Computed values

With HSE06, we obtain for strontium scandium gallium oxide (Sr2ScGaO5) in Cmc2_1, orthorhombic a calculated minimum direct band gap of 4.93 eV and a calculated band gap in the presence of spin-orbit coupling of 4.93 eV.

Calculations on scandium iridium antimonide (Sc2Ir5Sb) in Pbam, orthorhombic with r2SCAN yield a N_3d(E_F) of Sc in states/(eV·Sc atom) of 0.11, a N_5d(E_F) of Ir in states/(eV·Ir atom) of 0.59, a N_5s(E_F) of Sb in states/(eV·Sb atom) of 0.016 and a N_5p(E_F) of Sb in states/(eV·Sb atom) of 0.11.

With r²SCAN+U, we obtain for SrFeO2I in C2/m an abs(m_spin) on Fe (SOC) of 3.81 Bohr magnetons.

Calculations on thorium nickel germanide (ThNi2Ge2) in I4/mmm, tetragonal with r2SCAN yield a density of states at the Fermi level with spin-orbit coupling of 0.50 per eV per atom.

Calculations on intermetallic CaIn3Ga in C2/m, monoclinic with r2SCAN yield a worst-axis resistivity scaling figure of merit ρ_0 × λ of 33.1 ×10⁻¹⁶ Ω m².

With r2SCAN, we obtain for intermetallic Zr2AuGa2 in P4/mbm, tetragonal a DOS at the Fermi level of 0.29 per eV per atom.

Calculations on titanium nickel phosphide (TiNi5P) in P4/mmm, tetragonal with r2SCAN yield a shear modulus of 79.2 GPa, a Young's modulus of 211 GPa, a Poisson's ratio ν of 0.33, a crystal density of 7.65 g/cm^3, a bulk modulus B of 207 GPa and an A_U of 0.19.

Calculations on palladium silicide (Pd5Si) in C2/m, monoclinic with r2SCAN yield a mean atoms-in-molecules (AIM) charge on Pd of -0.21 e and a mean atoms-in-molecules (AIM) charge on Si of 1.03 e.

Calculations on indium uranium selenide (In2U3Se6) in C2/m, monoclinic with HSE06 yield a calculated minimum direct band gap of 0.64 eV.

With r²SCAN+U+rVV10, we obtain for copper gold fluoride (CuAuF5) in C2/c, monoclinic a maximum local spin magnetic moment μ_spin within a sphere of 0.79 Bohr magnetons, an average spin splitting in the highest 1 eV of occupied states of 0.037 eV, an avg. spin splitting (CBM to CBM + 1 eV) of 0.035 eV and a min E(other magnetic orders) − min E(altermagnetic orders) of -0.2 meV per magnetic atom.

With r²SCAN+rVV10, we obtain for intermetallic LaYBi2 in R-3m, rhombohedral an ε_2 at 0.5 eV excluding the intraband (Drude) term of 1.3, an ε_2 at 0.75 eV excluding the intraband (Drude) term of 4.5, an ε_2 at 1 eV excluding the intraband (Drude) term of 13, an ε_2 at 1.25 eV excluding the intraband (Drude) term of 15, an ε_2 at 1.5 eV excluding the intraband (Drude) term of 13 and an ε_2 at 2 eV excluding the intraband (Drude) term of 12.

Calculations on Pd2PtAg in Cmmm with r2SCAN yield a bulk modulus B_0 of 185 GPa.

Calculations on intermetallic MnRh4Al5 in P4/mmm, tetragonal with r2SCAN yield a calculated bandgap of 0.00 eV.

With r2SCAN, we obtain for Sr4(BO3)2(O2) in P-1, triclinic a n(B 2p) per atom summed over filled states of 1.0, an occupied B 2p band centre relative to the VBM of -4.91 eV, a n(O 2p) per atom summed over filled states of 5.0 and an occupied O 2p band centre relative to the VBM of -3.22 eV.

With r2SCAN, we obtain for MgSiTeO6 in P-31c, trigonal a principal EFG component V_zz at the Te site of 4.55 ×10²¹ V/m², an EFG asymmetry (Te) of 0.00, a principal EFG component V_zz at the O site of -10.4 ×10²¹ V/m², an EFG asymmetry (O) of 0.90, an O quadrupolar coupling magnitude of 6.46 MHz and a maximum oxygen nuclear quadrupole resonance (NQR) frequency of 1.74 MHz.

With r²SCAN+rVV10, we obtain for C24H26Cl2CoN4O16 in P-1, triclinic a formation energy relative to the convex hull of 508 meV/atom, an E_coh of 4.59 eV atom⁻¹ and a crystal density of 1.81 g/cm^3.